Computed values

r2SCAN shifted to the HSE06 gap with spin–orbit coupling gives KUTaO6 (Imma) a refractive index at 589 nm (along a) of 2.02, a refractive index at 589 nm (along b) of 2.02 and a refractive index at 589 nm (along c) of 2.00. r2SCAN+rVV10 shifted to the HSE06 gap predicts that AuCl$_2$K (R$\bar{3}$m) has a refractive index at 589 nm (across c) of 1.79 and a refractive index at 589 nm (along c) of 2.03. r2SCAN shifted to the HSE06 gap predicts that Ba3SrN2F2 (Cm) has a refractive index at 589 nm (at 15° from a) of 2.37, a refractive index at 589 nm (along b) of 2.39 and a refractive index at 589 nm (at 24° from c) of 2.41. r2SCAN shifted to the HSE06 gap gives freieslebenite AgPbS$_3$Sb a refractive index at 589 nm (at 42° from c) of 3.41, a refractive index at 589 nm (along b) of 3.59 and a refractive index at 589 nm (at 41° from a) of 3.65. r2SCAN+rVV10 shifted to the HSE06 gap predicts that TlHgIrCl6 (P312) has a refractive index at 589 nm (across c) of 2.16 and a refractive index at 589 nm (along c) of 2.07. r2SCAN shifted to the HSE06 gap gives IrNpO$_6$Sr (P$\bar{3}$1c) a refractive index at 589 nm (across c) of 2.93 and a refractive index at 589 nm (along c) of 2.10. r2SCAN shifted to the HSE06 gap predicts that BaAuO2 (C2/m) has a refractive index at 589 nm (at 10° from c) of 2.11, a refractive index at 589 nm (along b) of 2.43 and a refractive index at 589 nm (nearly perpendicular to the bc plane) of 2.52. r2SCAN+rVV10 shifted to the HSE06 gap gives Na$_3$Fe(NH$_3$)(CN)$_5$·7H$_2$O (P$\bar{1}$) a refractive index at 589 nm (at 41° from c) of 1.58, a refractive index at 589 nm (at 49° from c) of 1.64 and a refractive index at 589 nm (at 26° from a) of 1.65.